{"compound": "InCuGa2O4", "space_group": "P-6m2, No. 187", "system": "-0.8% (10-10) biaxial strain", "method": "DFT-PBEsol", "energy difference ΔE with respect to the unstrained lattice [meV atom⁻¹]": 1.908, "average in-plane stress (tensile positive) [GPa]": -3.020}
{"compound": "rutile TiO2", "space_group": "P42/mnm", "system": "-0.75% biaxial strain in the (001) plane", "method": "PET-OMat-S (machine-learned potential)", "energy difference ΔE with respect to the unstrained lattice [meV atom⁻¹]": 1.207, "average in-plane stress (tensile positive) [GPa]": -2.475}
{"compound": "Sn2SSe", "space_group": "R-3m, No. 166", "system": "-1% (11-20) biaxial strain", "method": "LAK", "energy difference ΔE with respect to the unstrained lattice [meV atom⁻¹]": 1.604, "average in-plane stress (tensile positive) [GPa]": -0.941}
{"compound": "KAgBr2", "space_group": "P-3m1, No. 164", "system": "-0.75% (0001) biaxial strain", "method": "DFT (LDA)", "energy difference ΔE with respect to the unstrained lattice [meV atom⁻¹]": 0.478, "average in-plane stress (tensile positive) [GPa]": -0.382}
{"compound": "GaAl2Sb3", "space_group": "Imm2, No. 44", "system": "+2% uniaxial deformation along [010], cell otherwise fixed", "method": "MACE-MPA-0 (machine-learned potential)", "energy difference ΔE with respect to the unstrained lattice [meV atom⁻¹]": 3.329, "applied uniaxial stress (σ > 0 for tension) [GPa]": 1.746}
{"compound": "RuNiGe4", "space_group": "R-3m", "system": "+3% biaxial strain in the (11-20) plane", "method": "SevenNet-0 (machine-learned potential)", "energy difference ΔE with respect to the unstrained lattice [meV atom⁻¹]": 6.371, "average in-plane stress (tensile positive) [GPa]": 1.762}
{"compound": "skutterudite iron triantimonide", "system": "ε_[111] = -1.6%, uniaxial", "method": "MACE-MPA-0 (machine-learned potential)", "energy difference ΔE with respect to the unstrained lattice [meV atom⁻¹]": 1.854, "applied uniaxial stress (σ > 0 for tension) [GPa]": -1.508}
{"compound": "NiFe", "space_group": "R-3m, No. 166", "system": "+0.8% (0001) biaxial strain", "method": "DFT-PBE", "remark": "doubtful", "energy difference ΔE with respect to the unstrained lattice [meV atom⁻¹]": 1.329}